Calculated properties

## gaseous MgCl(NiPr2), name: chloro(diisopropylamido)magnesium
ωB97X-D3(BJ) results
q_Hirshfeld(Mg): 0.60 e
q_Hirshfeld(Cl): -0.38 e
summed Hirshfeld atomic charges of the diisopropylamido ligand: -0.22 e

## reaction SiN(CH2CH(CH3)(O))(CH3)2* → dmap* + Si* on Ni(111), dmap: 1-dimethylamino-2-propoxide
rev-vdW-DF2 results
breaking N-Si bond distance at the TS: 3.06 Å
magnitude of the imaginary frequency at the transition state in the rigid-slab approximation: 88 cm-1
net Bader charge of the adsorbate at the transition state: 0.06 e
ZPE(TS) − ZPE(reactant state): -0.06 eV

## ferroelectric LiNbO3 [R3c], Pd on Nb's site
r²SCAN with HSE06 band edges results
remark: a further charge may be stable
highest stable defect charge state: 2 e

## Ge₄SeS₃ [P1̄], Alᵢ defect, an ordered alloy
DD-RSH-CAM results
remark: a further charge may be stable; a lower state may be missing; this method missed its lab check
highest stable defect charge state: 3 e
lowest stable charge state: 0.00 e

## heavily thallium-doped 3C-SiC (F-43m, doping concentration 1.5×10²¹ cm⁻³, 3.12% C-site substitution), periodic array of neutral dopants, at the undoped r2SCAN lattice, no spin-orbit coupling
TASK on r²SCAN geometries results
remark: not checked against measurements
doping-induced valence-band-edge shift ΔE_v for the lowest split component (majority spin): -0.301 eV
weight of the valence band maximum (VBM) state in its lowest split level, majority spin: 80 %
change in energy with doping of the next-to-lowest level split from the top of the valence band, for majority spin: 1.771 eV
spectral weight of the next-to-lowest majority-spin level formed by the splitting of the top of the valence band: 15 %

## amorphous Ga-Zn oxide (Ga:Zn = 1:1), Ga atom (bonded to 4 O; to 5 O without the defect; 2.10 Å from the defect) at an O vacancy (charge +2; the missing O was bonded to 1 Ga and 3 Zn; nearest metals Ga at 2.1 Å, Zn at 2.7 Å, Zn at 2.8 Å, Zn at 2.9 Å and Ga at 3.2 Å)
LAK on r²SCAN geometries results
remark: such values missed their lab check; a learned potential made the glass; includes a lasting rearrangement of the glass
⁷¹Ga quadrupole coupling constant (C_Q): 22.5 MHz

## aminated monoclinic HfO₂(001) (3.8 bridging NH₂/nm², 3.8 bridging OH/nm²) after adsorption of 5.7 HF/nm², removal of one surface atom as H2O(g), 1.05 nm² cell
rev-vdW-DF2//r²SCAN+rVV10 results
remark: not checked against measurements; a rebuilt layer, which a real surface needn't reach; an upper bound; the starting surface has a lower form
minimum removal energy over the sites sampled, any ligands coming from the surface: 1.49 eV

## otherwise H-passivated Si(001)-2×1 surface with rebonded SB steps, reaction Si2Cl6(g) → SiCl3* + SiCl3* (dissociative adsorption) at two neighbouring rebonded atoms at a step's foot (bare Si and bare Si), 4.73 nm² cell
r²SCAN+rVV10 results
zero-point energy correction to the adsorption energy before reaction: 0.01 eV
difference in zero-point energy between the product and the separated reactants (product minus reactants): 0.04 eV